We ran rev-vdW-DF2//r2SCAN+rVV10 on the reaction [C4H9S]* + Ru(EtCp)2 → EtCp* + [C4H9S]Ru(EtCp) (Ru(EtCp)2 = bis(ethylcyclopentadienyl)ruthenium) at a full inhibitor layer of butanethiol (bound by BuSH + OH* → C4H9S* + H2O; 3.0 per nm²) on hydroxylated monoclinic ZrO₂(1̄11) with 4.5 bridging OH nm⁻² (in-plane cell area 1.33 nm²) (remark: not checked against measurements) and found that its overall reaction energy, separated reactants to separated products is 3.05 eV. We ran RPBE//rev-vdW-DF2 on the reaction RuHCl(CO)3* → RuCl(CO)3* + H* on Ru(0001) (remark: this method puts whole depositions too far uphill; a ligand is bound by another atom than usual) and found that its reaction energy E_rxn, non-interacting separate adsorbates is -0.52 eV. When the reaction Ru(tmm)(CO)3 → Ru(tmm)(CO)2* + CO (Ru(tmm)(CO)3 = tricarbonyl(trimethylenemethane)ruthenium) at a full inhibitor layer of 3-hexyne (bound by hexyne + H* → C6H11*; 2.5 per nm²) on a-HfO₂ (6.7 OH/nm²) (in-plane cell area 1.19 nm²) is calculated with HSE06-D3(BJ)//r2SCAN+rVV10 (remark: not checked against measurements; one patch of a glass that a learned potential made; the separated products may be too high), the overall reaction energy, separated reactants to separated products is 2.15 eV. We ran r2SCAN+rVV10 on the reaction Si-N + NH3 → Si-NH2 + H-N of one molecule with one Si-N bond in Si₅₂N₅₆H₁₆ supercell representing Si-rich amorphous SiN:H with 13 at% H (single site chosen for low TS energy: bond length 1.78 Å, attacked Si bound to 3 N and 1 Si, leaving N bound to 3 Si, Si–N–Si angles of 103° and 113° to the reacting bond) (remark: this method missed its lab check on reaction energies; the glass is a bond-switching model) and found that its E(product) − E(empty glass) − E(free molecule) is -0.29 eV. When the reaction Si-O + NH3 → Si-NH2 + H-O of one molecule with one Si-O bond in amorphous fluorinated silicon oxide (SiOF) with 7 at.% fluorine (simulation cell Si₃₆F₈O₆₈) (avg. over 3 typical bond sites) is calculated with rev-vdW-DF2 on r2SCAN+rVV10 geometries (remark: the same calculation in r2SCAN+rVV10 missed its lab check on reaction energies; the glass is a bond-switching model), the E(product) − E(empty glass) − E(free molecule) is 0.79 eV. When the surface reaction between Al(CH₃)₂* and MoCl₅* giving Al(CH₃)₂Cl* and MoCl₄* on molybdenum (321) is calculated with optB88-vdW//rev-vdW-DF2 (remark: this method puts whole depositions too far uphill), the reaction energy E_rxn, non-interacting separate adsorbates is -0.58 eV. When the reaction CHNH* → CNH* + H* on Sc/Si-terminated ScSi(010) (axes c < a < b) is calculated with optB88-vdW//rev-vdW-DF2 (remark: not checked against measurements), the reaction energy E_rxn, non-interacting separate adsorbates is -0.05 eV. We ran r2SCAN+rVV10//rev-vdW-DF2 on the reaction Al(C2H5)3* + TiCpCl3* → Al(C2H5)3Cl* + TiCpCl2* on Al-terminated γ-TiAl(110) (remark: this method puts whole depositions too far uphill; the energy of spin polarization is rev-vdW-DF2's; the slab's lower magnetic state isn't used) and found that its reaction energy E_rxn, non-interacting separate adsorbates is -0.78 eV. When the ligand transfer F* + CCl4 → Cl* + CFCl3, which hands Cl to a top Al atom (originally bonded to 3 O and 3 F) on F-terminated α-Al₂O₃(0001) (15.3 F/nm²) (1.37 nm² slab cell) is calculated with RPBE//r2SCAN+rVV10 (remark: not checked against measurements; a surface atom is also pulled from its site; the product has a lower form), the overall reaction energy, separated reactants to separated products is 1.74 eV and the energy change on desorption of the gaseous product is -0.27 eV. When the reaction MoCl5 → MoCl4* + Cl* at a full inhibitor layer of 1-hexyne (bound by BuCCH → C6H9* + ½ H2; 5.6 per nm²), less one molecule per cell, on bare TiN(100) slab (in-plane cell area 1.78 nm²) is calculated with rev-vdW-DF2//r2SCAN+rVV10 (remark: not checked against measurements; other bonds change too; the inhibitors move aside, over an unknown barrier), the reaction energy before product desorption, relative to the separated reactants is -3.49 eV. When the reaction WBr2* + H* → WBr* + HBr* on Si-terminated tetragonal WSi2(112) is calculated with r2SCAN+rVV10//rev-vdW-DF2 (remark: this method puts whole depositions too far uphill), the reaction energy E_rxn, non-interacting separate adsorbates is 1.79 eV. When the dissociation of Mo(HF)(NH)F₅* into Mo(NH)F₅* and HF* on Mo/N-terminated β-Mo₂N(001) is calculated with optB88-vdW//rev-vdW-DF2 (remark: this method puts whole depositions too far uphill; a bond is so stretched that an adsorbate may be little more than its pieces), the reaction energy E_rxn, non-interacting separate adsorbates is -0.23 eV. We ran r2SCAN+rVV10//rev-vdW-DF2 on the surface reaction cyclo[CH(SiI₂)CHCHCHCH]* → (C5H5)* + SiI₂* over the Co/Si-terminated (100) plane of CoSi (remark: not checked against measurements; a bond is so stretched that an adsorbate may be little more than its pieces; the slab's lower magnetic state isn't used) and found that its reaction energy E_rxn, non-interacting separate adsorbates is 0.16 eV. When the reaction Hdmap* → dmap* + H* on Al/Ni-terminated NiAl(110) (Hdmap: 1-dimethylamino-2-propanol, dmap: 1-dimethylamino-2-propoxide) is calculated with RPBE//rev-vdW-DF2 (remark: not checked against measurements), the reaction energy E_rxn, non-interacting separate adsorbates is -0.14 eV. We ran r2SCAN on r2SCAN+rVV10 geometries on the reaction Si-O + HF → Si-F + H-O of one molecule with one Si-O bond in MgSiO₃ in non-crystalline form (reaction at Si in 4-fold O coordination, cleaving a representative 1.62 Å bond to O that is linked to 1 Si and 2 Mg at 98° and 130° to the cleaved bond) (remark: the same calculation in r2SCAN+rVV10 missed its lab check on reaction energies; a learned potential made the glass; other bonds change too; the search is unsure in glasses with a metal) and found that its E(product) − E(empty glass) − E(free molecule) is -0.03 eV. We ran rev-vdW-DF2//r2SCAN+rVV10 on the reaction HfCp(NMe2)3 → C11H22HfN3* + H* (by C-H scission; HfCp(NMe2)3 = (cyclopentadienyl)tris(dimethylamido)hafnium) at a full inhibitor layer of ethanethiol (bound by EtSH → C2H5S* + ½ H2; 6.1 per nm²), less one molecule per cell, on Cu (111), bare (in-plane cell area 1.48 nm²) (remark: not checked against measurements; a product has no bond to the surface, and might desorb; the inhibitors move aside, over an unknown barrier) and found that its reaction energy before product desorption, relative to the separated reactants is 0.40 eV.